{"formula": "monoclinic hafnia", "sg": "P21/c", "case": "Cu_i–Mg_Hf, charge 0, spin 1/2, about C1 symmetry, nucleus: Cu with 4 O at 1.90 to 1.95 Å, 1 Mg at 2.46 Å and 1 Hf at 2.65 Å, part of the defect and with the most spin", "xc": "DD-PBE0 on HSE06 geometries", "remark": "transition-metal guests' couplings missed their lab check; much of the isotropic part may be the PAW potential's error; the orbital term is left out, and may be large", "isotropic hyperfine coupling constant a_iso for ⁶³Cu [MHz]": -339}
{"formula": "sapphire (aluminum oxide)", "case": "Cu_i–Ca_Al, charge +1, spin 1/2, about C1 symmetry, nucleus: Cu with 6 O at 1.86 to 2.03 Å and 2 Al at 2.23 to 2.27 Å, part of the defect and with the most spin", "xc": "r²SCAN on HSE06 geometries", "remark": "transition-metal guests' couplings missed their lab check; much of the isotropic part may be the PAW potential's error; the orbital term is left out, and may be large", "isotropic hyperfine coupling constant a_iso for ⁶³Cu [MHz]": -170}
{"formula": "wurtzite zinc oxide", "case": "Na_Zn–Cu_Zn, charge -1, spin 1/2, about Cs symmetry, nucleus: Cu with 4 O at 1.86 to 2.00 Å, part of the defect and with the most spin", "xc": "r²SCAN on HSE06 geometries", "remark": "transition-metal guests' couplings missed their lab check; much of the isotropic part may be the PAW potential's error; the orbital term is left out, and may be large", "isotropic hyperfine coupling constant a_iso for ⁶³Cu [MHz]": -165}